DFT results

With HSE06, we obtain for KBaY(BO3)2 (space group R3m, rhombohedral) a calculated least direct gap of 5.79 eV and a calculated band gap with spin-orbit coupling of 5.79 eV.
With r²SCAN, we obtain for La2YRhPd2Sn3 (space group Amm2, orthorhombic) a mean Bader basin volume (La) of 21.8 Å³, a mean Bader basin volume (Y) of 16.3 Å³, a mean Bader basin volume (Rh) of 21.5 Å³, a mean Bader basin volume (Pd) of 25.3 Å³ and a mean Bader basin volume (Sn) of 24.9 Å³.
Calculations on ordered Hf0.25Zr0.75Sb (space group R3, rhombohedral) with r²SCAN yield a states at the Fermi level per eV per atom of its element (Hf 5d) of 0.59, a states at the Fermi level per eV per atom of its element (Zr 4d) of 0.67, a states at the Fermi level per eV per atom of its element (Sb 5s) of 0.014 and a states at the Fermi level per eV per atom of its element (Sb 5p) of 0.12.
With r²SCAN, we obtain for Ba(BrO3)2 (space group C2/c, monoclinic) a hole mass (at 2° from c) of 2.8 m_e, a hole mass (along b) of 23 m_e and a hole mass (at 2° from the normal to the bc plane) of 24 m_e.
Calculations on CrTi4S8 (space group C2/m, monoclinic) with r²SCAN yield an energy of formation of -1.50 eV/atom.
With r²SCAN + SOC, we obtain for Bi3In5S12 (space group C2/m, monoclinic) a valence spin splitting of 0.00 meV, a valence spin splitting coefficient α of 0.00 eV Å, a conduction spin splitting of 0.00 meV and a conduction spin splitting coefficient α of 0.00 eV Å.
Calculations on V11Cr (space group Cmmm, orthorhombic) with r²SCAN yield a resistivity times mean free path along worst axis of 9.59 ×10⁻¹⁶ Ω m².
Calculations on V2Fe3Ru3 (space group R3m, rhombohedral) with r²SCAN yield a resistivity times mean free path along worst axis of 26.7 ×10⁻¹⁶ Ω m² and a spin polarisation of current of -7 %.
Calculations on Ti5C4O (space group R-3m, rhombohedral) with r²SCAN yield a resistivity times mean free path along worst axis of 16.0 ×10⁻¹⁶ Ω m².
Calculations on Y3Al (space group Pm-3m, cubic) with r²SCAN yield a permittivity at 633 nm (ε1) of -10 and a permittivity at 633 nm (ε2) of 15.
Calculations on ScMgHfZr3 (space group P21/m, monoclinic) with r²SCAN yield an energy of formation of 0.06 eV/atom.
Calculations on ZnTiSiO5 (space group Cc, monoclinic) with r²SCAN yield an elastic constant (C11) of 169 GPa, an elastic constant (C12) of 123 GPa, an elastic constant (C13) of 86.1 GPa, an elastic constant (C22) of 282 GPa, an elastic constant (C23) of 100 GPa and an elastic constant (C33) of 177 GPa.
Calculations on CrP2S6 (space group R3) with r²SCAN+rVV10 yield a plasma frequency of 1.14 eV, a rms Fermi velocity of 1.21 ×10⁵ m/s, a resistivity times mean free path of 49.1 ×10⁻¹⁶ Ω m² and a spin polarisation of current of 100 %.
Calculations on La2NiSb2 (space group P63/mmc, hexagonal) with r²SCAN+rVV10 yield a field gradient Vzz (La) of -1.31 ×10²¹ V/m², a field gradient's asymmetry (La) of 0.00, a quadrupole coupling size (La) of 6.50 MHz, a highest NQR line (La) of 1.39 MHz, a field gradient Vzz (Ni) of 3.74 ×10²¹ V/m² and a field gradient's asymmetry (Ni) of 0.00.
Calculations on BaCe2CoS5 (space group I4/mcm, tetragonal) with r²SCAN yield a net moment of 0.00 μB/atom.
Calculations on C13H18O2 (space group P-1, triclinic) with r²SCAN+rVV10 yield a hole mass (at 4° from a) of 10 m_e and a hole mass (at 19° from the normal to the ab plane) of 20 m_e.
Calculations on Sc2AgIn3 (space group Pmm2, orthorhombic) with r²SCAN yield a colour CIELAB (L*) of 77, a colour CIELAB (a*) of 1, a colour CIELAB (b*) of 5 and a colour CIELAB (C*) of 5.
With r²SCAN+U, we obtain for K4Cu3F10 (space group I4/mmm, tetragonal) a mean Bader basin volume (K) of 18.2 Å³, a mean Bader basin volume (Cu) of 8.5 Å³ and a mean Bader basin volume (F) of 13.8 Å³.
Calculations on MgGa4Al4 (space group I4/mmm, tetragonal) with r²SCAN yield a unscreened plasma energy of free electrons of 10.19 eV, a least unscreened plasma energy over polarisations of 9.85 eV, a lowest plasmon of 14.42 eV, a plasmonic quality −ε1/ε2 at 633 nm of 2.3, a sunlight absorbed by an opaque piece of 10 % and a daylight through a 10 nm film of 8 %.
Calculations on Hf2CrIr (space group Fm-3m) with r²SCAN yield a permittivity at 633 nm (ε1) of 8.0 and a permittivity at 633 nm (ε2) of 22.
With r²SCAN, we obtain for Cs2SiH4F2 (space group C2/m, monoclinic) a distance to the next valence band of 2.12 eV.
With r²SCAN, we obtain for SrLaNi2 (space group Amm2, orthorhombic) a unscreened plasma energy of free electrons of 2.92 eV, a least unscreened plasma energy over polarisations of 2.21 eV, a lowest plasmon of 8.33 eV, a sunlight absorbed by an opaque piece of 45 %, a daylight through a 10 nm film of 26 % and a width of hyperbolic range of 0.00 eV.
With r²SCAN, we obtain for Ti2Cr2AlC3 MAX phase a net moment of 0.00 μB/atom.
With r²SCAN, we obtain for Hf2Rh5Ge (space group Pbam, orthorhombic) an energy of formation of -0.95 eV/atom.
With r²SCAN + SOC, we obtain for Ru2FeGa (space group P4/mmm, tetragonal) a magnetic anisotropy constant of 2.06 MJ/m³ and a magnetic anisotropy energy of 0.68 meV per magnetic atom.
With r²SCAN, we obtain for Ni3N (space group P6322, hexagonal) a states at the Fermi level of 0.53 per eV per atom.
Calculations on ScCu5 (space group P6/mmm) with r²SCAN yield a permittivity at 633 nm (ε1) of -6.2 and a permittivity at 633 nm (ε2) of 13.
Calculations on HfTi8 (space group I4/mmm, tetragonal) with r²SCAN yield a volume of 17.9 Å³/atom.
With r²SCAN, we obtain for ScTiCoRu (space group P4mm, tetragonal) a unscreened plasma energy of free electrons of 3.48 eV, a least unscreened plasma energy over polarisations of 3.16 eV, a lowest plasmon of 12.90 eV, a sunlight absorbed by an opaque piece of 46 %, a daylight through a 10 nm film of 18 % and a width of hyperbolic range of 0.00 eV.
Calculations on Ni2Sn3 (space group P63/mmc, hexagonal) with r²SCAN yield a permittivity at 633 nm (ε1) of 0.80 and a permittivity at 633 nm (ε2) of 31.
With r²SCAN+rVV10, we obtain for FrLi2P (space group Pmmn) a shear modulus of 13.2 GPa, a Young's modulus of 33.1 GPa, a Poisson ratio of 0.26, a density of 4.38 g/cm³, a hydrostatic bulk modulus of 22.4 GPa and a universal anisotropy index of 2.3.
With r²SCAN+rVV10 shifted to the HSE06 gap, we obtain for CsBi2Br7 (space group P-1, triclinic) a refractive index at 589 nm (at 21° from a) of 2.26, a refractive index at 589 nm (nearly perpendicular to the ab plane) of 2.28 and a refractive index at 589 nm (at 34° from b) of 2.29.